Calculated properties

Ir3Nb2 (Immm) was studied in PBEsol, where its calculated band gap equals 0.0 eV.
Sc2Te3 (Immm) was studied in HSE06, where its calculated band gap equals 0.7 eV.
Within HSE06, FrCsAt2 (P4/mmm) (+0.8% biaxial strain in the (001) plane) is found to have a calculated band gap of 3.5 eV.
CuRu2Ta (I-4m2) was studied in HSE06, where its calculated band gap equals 0.0 eV.
ZrPt2S2Se4 (P3m1) (+1.5% shear strain between [11-20] and [1-100]) was studied in HISS (remark: doubtful), where its calculated band gap equals 0.3 eV.
CdSbBr (P21/m) (on the lattice of CdSbI) was studied in r²SCAN+D3(BJ), where its calculated band gap equals 0.3 eV.
Al2GaSb3 (I-4m2) was studied in HSE06, where its calculated band gap equals 1.4 eV.
Within HSE06, kotulskite (PdTe) (P63/mmc) (-1.5% uniaxial strain along [0001]) is found to have a calculated band gap of 0.0 eV. In experiments on unstrained PdTe (NiAs type, P63/mmc), the band gap is 0 eV (a metal, no gap).
Within HSE06, Cd5PbS6 (R3) (on the lattice of PbCd5Se6) is found to have a calculated band gap of 1.7 eV.
Within evGW0@r²SCAN, RbAuC2 (P4/mmm) is found to have a calculated band gap of 3.9 eV.
Within WC, Co2FeRh (I-4m2) (at 4 GPa) is found to have a calculated band gap of 0.0 eV.
Within HSE06, Br2Cl4Cs2Hf (C2/m) is found to have a calculated band gap of 5.0 eV.
ordered Hf0.5Zr0.5SnAs (P4mm) was studied in optB88-vdW, where its calculated band gap equals 0.0 eV.
Within HISS, Br2O (I41/amd) is found to have a calculated band gap of 2.4 eV.
MoN2F4 (P-1) (+1.6% uniaxial strain along [100], other dimensions held) was studied in rVV10 (remark: doubtful: the gap is so narrow that the bands may be crossed or inverted), where its calculated band gap equals 0.1 eV.
ordered In0.4Ga0.6P0.6As0.4 (R3m) was studied in HISS, where its calculated band gap equals 1.3 eV.